compound & space group & functional & result \\
\hline
La4MgSi3O13 & P63 & DFT-r2SCAN & E$_{form}$ -3.49 eV atom⁻¹ \\
Mg$_4$AuBi & Pmc2$_1$ & DFT-r2SCAN & average volume of magnesium atoms by Bader partitioning 7.9 Å^3; average volume of gold atoms by Bader partitioning 50.5 Å^3; average volume of bismuth atoms by Bader partitioning 52.9 Å^3 \\
Rb$_3$Tl$_3$CaCl$_8$ & R$\bar{3}$m & r2SCAN+rVV10 & energy separation ΔE to the next valence band 0.00 eV \\
AlVO$_4$ (aluminum orthovanadate) & C2/m & DFT-r2SCAN & incompressibility 175 GPa \\
Ti$_3$NbMn & C2/m & DFT-r2SCAN & real permittivity ε′ at 633 nm 3.0; absorptive part ε$_2$ of the complex permittivity for 633 nm light 29 \\
RbK2NaCl4 & Cmcm & r2SCAN+rVV10 & closest Na–Cl contact distance 2.61 angstrom; closest K–Cl contact distance 3.03 angstrom; closest Rb–Cl contact distance 3.36 angstrom \\
Cu$_2$MgSe$_2$ & R$\bar{3}$m & r2SCAN+SOC & SOC-induced valence-band spin splitting 0.00 meV; linear-in-k valence-band spin-splitting parameter 0.00 eV Å; magnitude of the conduction-band spin splitting 0.00 meV; conduction-band spin-splitting coefficient α 0.00 eV Å \\
Bi$_2$CuMnO$_6$ & C2/m & r2SCAN+U & 3d orbital population per Mn atom (occupied states) 4.8; VBM-referenced center of mass of the occupied Mn 3d partial DOS -4.22 eV; 2p orbital population per O atom (occupied states) 5.0; VBM-referenced center of mass of the occupied O 2p partial DOS -3.10 eV \\